{"compound": "Ta2WMo2C5", "space_group": "P3m1", "method": "PBEsol", "bulk modulus [GPa]": 352}
{"compound": "H2AlCl5", "space_group": "P1", "method": "rVV10", "bulk modulus [GPa]": 8}
{"compound": "MgAgCu2", "space_group": "I-4m2", "method": "PBEsol", "bulk modulus [GPa]": 107}
{"compound": "Mg2Sc2Au2AgZn", "space_group": "P-4m2", "method": "PBEsol", "bulk modulus [GPa]": 94}
{"compound": "CdHg3Se2STe", "space_group": "Cm", "method": "PET-MAD-S 1.6 (machine-learned potential)", "bulk modulus [GPa]": 46}
{"compound": "YPdAs", "space_group": "F-43m", "method": "LDA", "bulk modulus [GPa]": 114}
{"compound": "Mg4SiGeO8", "space_group": "P3m1", "method": "PET-OMat-S+D3(BJ) (machine-learned potential)", "bulk modulus [GPa]": 117}
{"compound": "SrSc2Te4", "space_group": "P2/m", "method": "SevenNet-0 (machine-learned potential)", "bulk modulus [GPa]": 29}
{"compound": "Ta6CN5", "space_group": "R32", "method": "PET-OMat-S (machine-learned potential)", "bulk modulus [GPa]": 334}
{"compound": "Pd3Cu", "space_group": "P6_3/mmc", "method": "HSEsol+SOC", "bulk modulus [GPa]": 187}
{"compound": "PdMgSn", "space_group": "F-43m", "method": "HSE06", "bulk modulus [GPa]": 84}
{"compound": "GaIn3BAs5", "space_group": "Cm", "method": "MACE-MPA-0 (machine-learned potential)", "bulk modulus [GPa]": 59}